When Mg4SnSiO8 in F-43m is calculated with GGA-PBE, the volume per atom is 10.9 A^3/atom.
We ran GGA-PBEsol on zinc silicon nitride(11-20) surface in P3m1 (slab thickness = 7.6 Å) and found that its ionization energy is 5.25 eV.
We ran GGA-PBEsol on substitutional Ge on the N site (site 2 of 4) in alpha-silicon nitride (on 1 of 16 sublattice sites) and found that its a-axis length is 8.075 Å, its cell length c is 5.538 Å, its mean dopant–neighbour distance over the 3 closest atoms is 2.168 Å and its relative change in volume per atom is 6.016 %.
We ran SCAN on the (11-20) surface of ScInO3 in R3c (5.4 Å film) (remark: doubtful: it includes the strain energy of another functional's geometry) and found that its γ_surf is 1.43 J m⁻².
When orthorhombic zinc monoantimonide(010) surface in Pbca (slab thickness = 11.5 Å) is calculated with GGA-PBEsol, the EA is 4.06 eV.
We ran HSE on B1 lead(II) telluride(001) surface (slab thickness = 9.8 Å) and found that its calculated E_gap is 1.32 eV. In the lab, bulk PbTe (Fm-3m) shows a band gap of 0.3 eV (approximate).
We ran GGA-PBEsol on YSc2InN4 in I-4m2 and found that its heat of formation is -1.42 eV/atom.
When a neutral Nb vacancy in NbMn2Al in Fm-3m (32-atom host supercell, chemical potentials taken from the elemental phases) is calculated with MACE-MPA-0 (machine-learned potential), the E_f is 3.23 eV.